DFT results

compound & case & functional & remark & Hf 4f7/2 core ionization energy (relative to the vacuum level of the surface with no adsorbate, calibrated using one experimental peak) [eV] \\
\hline
amorphous HfO$_{2}$ bearing 6.7 fluorine atoms per square nanometer & surface Hf atom (bonded to 3 O and 3 F, and to As of the adsorbate; 2.7 Å below the adsorbate-free surface's top heavy atom) beside intact adsorbed AsH3, at a coverage of 0.84/nm² & r2SCAN ΔSCF on r2SCAN+rVV10 geometries & its lab check passed, but had no case like this; one small patch, and a learned potential made the glass; the surface is metastable, as it has a lower form; its calibration, in a metal, may not carry over; a bond of the surface opens; less sure for a transition metal in a compound & 22.50 \\